{"formula": "orthorhombic ordered W0.5Mo0.5S2", "sg": "Cmm2", "case": "electron self-trapping", "xc": "r2SCAN+rVV10", "remark": "no self-trapped carrier was found", "energy gain of the trapped state over the delocalized state [eV]": 0.00}
{"formula": "orthorhombic LiInSe2", "case": "V_In", "xc": "r2SCAN+rVV10 with HSE06 band edges", "remark": "further charges may be stable", "number of unpaired electrons per defect of charge +3": 0.00, "number of unpaired electrons per defect of charge +2": 1, "number of unpaired electrons per defect of charge +1": 0.00, "number of unpaired electrons per defect of charge -1": 0.00, "number of unpaired electrons per defect of charge -2": 1, "number of unpaired electrons per defect of charge -3": 0.00}
{"formula": "wurtzite ZnO", "sg": "P63mc", "case": "Mn_Zn, growth conditions most conducive to defect formation", "xc": "r2SCAN with HSE06 band edges", "formation energy in the +3 charge state with the Fermi level at the valence band maximum [eV]": -2.21, "formation energy in the +2 charge state with the Fermi level at the valence band maximum [eV]": -2.06, "formation energy in the 0 charge state with the Fermi level at the valence band maximum [eV]": 0.01}
{"formula": "orthorhombic Al1 As3 Sr3", "sg": "Cmce", "case": "As_i", "xc": "hybrid DFT (HSE06)", "(+3/+2) charge transition level above the VBM [eV]": 0.06, "(+3/+2) charge transition level below the CBM [eV]": 1.52, "(+2/+1) charge transition level above the VBM [eV]": 0.11, "(+2/+1) charge transition level below the CBM [eV]": 1.47}
{"formula": "hexagonal Mo1 O3", "sg": "P63/m", "case": "Sb_Mo", "xc": "r2SCAN with HSE06 band edges", "number of unpaired electrons per defect of charge +2": 1, "number of unpaired electrons per defect of charge +1": 0.00, "number of unpaired electrons per defect of charge 0": 1, "number of unpaired electrons per defect of charge -1": 0.00}
{"formula": "orthorhombic Co2 In1 Pr1 (100)", "sg": "Pmma", "case": "terminated by half a layer of Co, with PrCoIn beneath", "xc": "DFT (r2SCAN)", "Co surface-atom displacement along the outward normal, referenced to the slab center [angstrom]": -0.42}
{"formula": "rhombohedral Rb1 S2 Y1", "sg": "R-3m", "case": "Y_Rb, growth conditions most conducive to defect formation", "xc": "r2SCAN+rVV10 with HSE06 band edges", "remark": "further charges may be stable", "formation energy with the Fermi level at midgap [eV]": -0.40}
{"formula": "ceria (CeO2)", "sg": "Fm-3m", "xc": "DFT (r2SCAN)", "ΔHf [eV/atom]": -3.72, "expt.": "formation enthalpy = -3.742 eV/atom (298.15 K)"}